{"compound": "trigonal ScAgSe2", "space_group": "P3m1, trigonal", "system": "temperature: 300", "method": "Boltzmann equation in r2SCAN", "mean width of the phonons, as a share of their frequency, at 300 K by the Boltzmann equation in r2SCAN [%]": 27.10}